silicon monovacancy near the interface of HfO₂ with the (001) face of silicon, in Si, 3.1 Å from interface 1 (upper Si(001) face in contact with HfO₂), site coordinated by 4 Si by r2SCAN (remark: one site in one model; includes a wider rearrangement of the stack; the carrier is trapped on other atoms nearby; the same calculation in HSE06 missed its lab check) => ε(+1/0) − E_VBM, Si 0.53 eV
an isolated pair of neutral Se and Ir atoms, lowest electronic state found, the interaction energy over the bare nuclei's repulsion by scalar-relativistic r2SCAN (remark: not checked against measurements) => screening function Φ(R = 0.8 Å) 0.0114, screening function Φ(R = 0.9 Å) 0.00791, screening function Φ(R = 1 Å) 0.00545
the reaction MoBr4(g) + 2 H2(g) → Mo(s) + 4 HBr(g) by r2SCAN+rVV10//rev-vdW-DF2 (remark: this method missed its lab check, putting depositions too far uphill) => reaction energy (electronic) 1.23 eV, reaction free energy ΔG(T = 200 °C, p_i = 1 bar for each gas) 0.58 eV, reaction free energy ΔG(T = 300 °C, p_i = 1 bar for each gas) 0.45 eV, reaction free energy ΔG(T = 400 °C, p_i = 1 bar for each gas) 0.33 eV
cubic diamond (carbon), Ce substitutional (CeC), zero net charge by HSE06 (partly with r2SCAN force constants) + T-matrix and Boltzmann transport (remark: the same calculation in r2SCAN missed its lab check; rough, as it's largely extrapolated to long waves; from a small supercell, whose images affect the defect strongly) => k_L (300 K, defect conc. 1e21 cm⁻³) 82.7 W/m·K
HZO (Cmmm), H interstitial defect (Hᵢ) by HSE06 (remark: a lower state may be missing; the carriers may be the host's own; the host's gap may be too narrow) => trap level E_t − E_v (+/-) 4.15 eV, trap depth E_c − E_t (+/-) 1.16 eV
atomic H adsorbed on Ru(0001) precovered with 10.1 H per nm², 1.59 nm² cell by RPBE//rev-vdW-DF2 (remark: the same calculation in rev-vdW-DF2 missed its lab check on clean surfaces; the search may have missed a lower arrangement of the layer) => energy of formation from H₂(g) -0.39 eV
low-density amorphous structure of InGaZnO₄ at 4.75 grams per cubic centimetre, O atom (bonded to 1 Ga and 2 Zn; 3.81 Å from the defect) at interstitial H (charge -1; as a hydroxyl; nearest metals Zn at 2.5 Å, In at 2.6 Å, Zn at 2.6 Å, In at 3.0 Å and Zn at 3.0 Å) by r2SCAN (remark: such values missed their lab check; a learned potential made the glass; it may ionize in a larger cell; metals trap two of the electrons, and in HSE06 such forms are almost never as stable as charge +1) => C_Q(¹⁷O) 5.22 MHz, quadrupolar asymmetry 0.41
the gas-phase dissociation Ni(CO)(N2) → Ni(CO) + N2 by PBE0-D3(BJ)//ωB97X-D3(BJ) (remark: not checked against measurements) => bond dissociation energy at 0 K 1.22 eV
CH₂CHCH* dissociation to CHCHCH* + H* on the CoAl(110) surface exposing both Al and Co by rev-vdW-DF2 => C-H bond length in the transition state (breaking bond) 1.64 Å, transition-state imaginary-mode wavenumber with immobile slab atoms, sign dropped 740 1/cm, net QTAIM charge on the adsorbate in the transition state -1.55 e, ΔE_ZPE‡ for the forward reaction -0.13 eV
the gas-phase reaction Hf(CH3O)(MeCp)2(CH3) + cyclo[NHSiH2NHSiH2] → Hf(cyclo[NSiH2NHSiH2])(CH3O)(MeCp)(CH3) + MeCpH, second reactant: a molecular model of a silazane ring of two Si; surface modeled: silicon nitride; MeCpH: 1-methylcyclopentadiene by transition-state theory with Eckart tunneling on ωB97M-V//ωB97X-D3(BJ) (remark: not checked against measurements; a structure keeps a stray imaginary mode) => log10 of the reaction efficiency k/k_coll at 100 °C in the high-pressure limit -21.2, log10 of the reaction efficiency k/k_coll at 200 °C in the high-pressure limit -18.2, log10 of the reaction efficiency k/k_coll at 300 °C in the high-pressure limit -16.1, log10 of the reaction efficiency k/k_coll at 400 °C in the high-pressure limit -14.6
YAl3N4 (Cm), interstitial F, an ordered alloy by r2SCAN with HSE06 band edges (remark: a lower state may be missing; the guest may have taken a host atom's site; the host's gap may be too narrow) => trap level E_t − E_v (2+/+) 1.02 eV, trap depth E_c − E_t (2+/+) 2.69 eV, trap level E_t − E_v (+/-) 1.77 eV, trap depth E_c − E_t (+/-) 1.94 eV
180° (110) domain wall of tetragonal BaTiO₃, at -2.5% biaxial strain perpendicular to the polar axis by PBEsol (remark: not checked against measurements) => DW energy 33.5 mJ/m², domain-wall sideways-motion barrier per unit area (entire wall advancing one step) 81.4 mJ/m², ΔP across the domain wall 101.7 μC/cm2